Computed values

atomic Br adsorbed on bare C54-TiSi2(001), coverage 0.64 per nm² by vdW-DF2 (remark: not checked against measurements; the clean slab may have lower forms; the thin slab distorts; the surface is metastable, as it has a lower form; a bond of the surface opens) => adsorption energy E_ads (negative = exothermic) -3.18 eV, adsorption energy relative to ½ Br2 -2.12 eV